{"formula": "Pt₆HfSi₄", "sg": "P6̄m2", "xc": "PET-OMat-S (machine-learned potential)", "lowest optical phonon at the zone centre (negative if imaginary) [cm⁻¹]": 36.01}
{"formula": "TaSi", "sg": "Cmcm", "xc": "HSE06 hybrid DFT", "remark": "without LO-TO splitting", "highest zone-center phonon [cm-1]": 468}
{"formula": "C₂HgN₂Te₂", "sg": "P2₁/c", "xc": "r2SCAN+D3(BJ)", "remark": "doubtful: it relaxed to a cell whose proportions differ from the given one's by over 8%", "formation energy [eV/atom]": 0.44}
{"formula": "MgRuAl", "sg": "Pmmm", "xc": "DFT (PBEsol)", "Poisson's ratio (Hill average)": 0.288, "longitudinal speed of sound in a polycrystal [km/s]": 6.085, "transverse speed of sound in a polycrystal [km/s]": 3.323, "elastic Debye temperature [K]": 420.4}
{"formula": "MoLi₂NaF₆", "sg": "R3̄", "xc": "mBJ", "magnetic moment [μB/atom]": 0.30}
{"formula": "AuAgI₂", "sg": "P6₃/mmc", "xc": "r2SCAN0", "theoretical band gap [eV]": 3.18}
{"formula": "Ni₄PdMn", "sg": "F4̄3m", "xc": "WC", "magnetic moment [μB/atom]": 0.88}
{"formula": "BaTl2Se4", "sg": "Cccm", "xc": "rev-vdW-DF2", "volume [Å³/atom]": 33.3}
{"formula": "AlIn₂P₂Sb", "sg": "P3m1", "xc": "SCAN+rVV10", "density of states within about 0.2 eV of the Fermi level [states/eV per atom]": 0.030}
{"formula": "SbPO4", "sg": "Cmcm", "xc": "optB86b-vdW", "volume [Å³/atom]": 13.4}
{"formula": "Ga3AlN4", "sg": "Amm2", "case": "+3% uniaxial strain along [001]", "xc": "GFN1-xTB (tight binding)", "volume [Å³/atom]": 12.9}
{"formula": "K2Ti2F4Br3Cl", "sg": "I4mm", "xc": "SevenNet-0 (machine-learned potential)", "volume [Å³/atom]": 23.2}
{"formula": "rhombohedral KNbO3", "sg": "R3m", "case": "-2% biaxial strain in the (11-20) plane", "xc": "DFT (PBEsol)", "energy relative to the unstrained cell [meV/atom]": 8.656, "mean in-plane stress, positive in tension [GPa]": -5.875}
{"formula": "Y3AlN", "sg": "Pm-3m", "case": "-1.6% biaxial strain in the (111) plane", "xc": "PET-OMAD-S (machine-learned potential)", "energy relative to the unstrained cell [meV/atom]": 7.133, "mean in-plane stress, positive in tension [GPa]": -3.428}
{"formula": "Cu₂SbAsS₈", "sg": "C2", "xc": "rVV10", "remark": "without LO-TO splitting", "highest zone-center phonon [cm-1]": 414}
{"formula": "trimanganese silicide (Mn₃Si)", "sg": "P6₃/mmc", "xc": "SevenNet-0 (machine-learned potential)", "remark": "not the ground state; without LO-TO splitting", "highest zone-center phonon [cm-1]": 292}
{"formula": "RhAgK₂F₆", "sg": "Fm3̄m", "xc": "r2SCAN meta-GGA", "remark": "without LO-TO splitting", "highest zone-center phonon [cm-1]": 524}
{"formula": "MoN2", "sg": "P63/mmc", "case": "at 10 GPa", "xc": "DFT (PBEsol)", "theoretical smallest direct gap [eV]": 1.386}
{"formula": "Al₃W₃Nb₂TaTi₃", "sg": "Imm2", "case": "-1% biaxial strain in the (001) plane", "xc": "HISS+SOC", "energy relative to the unstrained cell [meV/atom]": 2.533, "mean in-plane stress, positive in tension [GPa]": -2.460}
{"formula": "Ni₄Nb", "sg": "I4/m", "xc": "r2SCAN meta-GGA", "remark": "without LO-TO splitting", "highest zone-center phonon [cm-1]": 245}
{"formula": "CuRh₅", "sg": "P4/mmm", "case": "at 8 GPa", "xc": "PET-OMat-S (machine-learned potential)", "remark": "without LO-TO splitting", "highest zone-center phonon [cm-1]": 261}
{"formula": "GaInCuAgTe₄", "sg": "I4̄", "xc": "HISS+SOC", "volume [Å³/atom]": 30.3}
{"formula": "Hf2SnSTeSe4", "sg": "P1", "xc": "rev-vdW-DF2", "remark": "doubtful: it includes the strain energy of another functional's geometry", "energy of mixing from Hf2SnSSe5 and Hf2SnSTe5 in the Cm structure [meV/atom]": 3.596}
{"formula": "ZnAg5", "sg": "P4/mmm", "xc": "r2SCAN meta-GGA", "resistivity at 300 K [μΩ cm]": 3.3}